Simulation summary

## GaO5Ra2Sc (Imma)
NEVPT2 results
Cr³⁺ ⁴T2 band energy: 1.56 eV
position of the Cr³⁺ ⁴T_1(⁴F) absorption band: 2.54 eV

## Al2O5Sr2 (Ima2)
NEVPT2 results
Cr³⁺ ⁴T2 band energy: 1.90 eV
position of the Cr³⁺ ⁴T_1(⁴F) absorption band: 2.96 eV

## As4Cs6LaO16Sc (P2/m)
NEVPT2 results
Cr³⁺ ⁴T2 band energy: 1.46 eV
position of the Cr³⁺ ⁴T_1(⁴F) absorption band: 2.35 eV

## AsInO6Ti (P-1)
NEVPT2 results
Cr³⁺ ⁴T2 band energy: 1.84 eV
position of the Cr³⁺ ⁴T_1(⁴F) absorption band: 2.91 eV